First-principles data

Task: estimate the r2SCAN result for the (015) surface of BaLa2MgO5 [Immm].
Answer: surface energy 0.87 J m-2